Simulation summary

- Cd1 K2 Si1 Te4 in Fmm2, biaxially strained by +0.75% in the (010) plane: HSE (remark: doubtful) mean electron effective mass 0.60 m_e
- Ag2 Br6 Cs1 Rb1 in P4/mmm, P4/mmm-ordered, unlike-pair fraction 33%: GGA-PBEsol density of states within about 0.4 eV of the Fermi level 0.260 states/eV per atom, energy relative to the I-4m2 order -0.713 meV/atom
- O6 Sc2 Sr1 Zr1 in P4/mmm: HSE formation energy -2.98 eV/atom
- Ga1 In3 N2 Sb2 in Pm: OFR2 reflectance at 589 nm 58.08 %, refractive index at 589 nm 2.322, extinction coefficient at 589 nm 3.334, refractive index at 193 nm 1.079, extinction coefficient at 193 nm 1.884
- Bi1 F6 Tl1 in R-3: r²SCAN formation energy -2.09 eV/atom
- Sr2LuBiO6 in C2/m, -0.8% biaxial strain in the (010) plane: r²SCAN volume 14.5 Å³/atom
- C2 Si5 Sn3 in Cm, pressurized to 5 GPa: r²SCAN volume 17.8 Å³/atom
- Ir1 Mo1 Rh1 W1 in Pmmm: HSE volume 14.5 Å³/atom
- Cl6 Cs2 K1 Rh1 in Fm-3m, constrained to the Cs2AgRhCl6 lattice: HSE theoretical band gap 3.58 eV
- Cd1 O4 Rb2 Ti1 in I-4: r2SCAN+D3(BJ) lowest optical phonon at the zone centre (negative if imaginary) 68.37 cm⁻¹, mean electronic relative permittivity 3.222, long-wavelength refractive index (mean over directions) 1.795, birefringence (extraordinary less ordinary index) -0.051
- Ba2RuPbS6 in P4/mmm: GGA-PBEsol volume 24.4 Å³/atom
- Sr2AlNbO6 in P4/mmm, P4/mmm order with 67% unlike pairs: MACE-MPA-0 (machine-learned potential) volume 12.3 Å³/atom
- Ca1 O2 Sr1 in R-3m, biaxially strained by -1% in the (0001) plane: TASK mean electron effective mass 0.56 m_e
- Sr2Fe4GeP3 in Amm2: r²SCAN lattice constant a 5.478 Å, lattice constant b 5.479 Å, lattice constant c 11.07 Å, density 5.639 g/cm³, mean distance to the nearest neighbour 2.388 Å
- Hf1 S1 Se1 in C2/m, pressurized to 6 GPa: HSE06+D3(BJ) theoretical smallest direct gap 0.923 eV
- Cd2 Mg1 Se4 Zn1 in P-42m: GGA-PBEsol (remark: without LO-TO splitting) highest zone-center phonon frequency 284 cm-1